First-principles data

Hg$_2$TeSe (I$\bar{4}$2d) was studied in r²SCAN+rVV10, where its states at Fermi level with spin-orbit coupling equals 0.00 per eV per atom.

Within r²SCAN+rVV10, NiSnBi (R$\bar{3}$m) is found to have a states at Fermi level with spin-orbit coupling of 0.34 per eV per atom.

EuAuAs (P6$_3$/mmc) was studied in r2SCAN meta-GGA, where its states at Fermi level with spin-orbit coupling equals 0.26 per eV per atom.

Within r2SCAN meta-GGA, Heusler Ni2MnSb (Fm-3m) is found to have a states at Fermi level with spin-orbit coupling of 0.52 per eV per atom.

AgSb (Cmcm) was studied in r²SCAN+rVV10, where its states at Fermi level with spin-orbit coupling equals 0.36 per eV per atom.

Hf$_3$CN$_2$ (Immm) was studied in r2SCAN meta-GGA, where its states at Fermi level with spin-orbit coupling equals 0.26 per eV per atom and its cohesive energy with spin-orbit coupling equals 7.55 eV/atom.

UFeSi (Pnma) was studied in r2SCAN meta-GGA, where its states at Fermi level with spin-orbit coupling equals 0.92 per eV per atom.

Bi$_8$Se$_7$ (P$\bar{3}$m1) was studied in r²SCAN+rVV10, where its states at Fermi level with spin-orbit coupling equals 0.07 per eV per atom.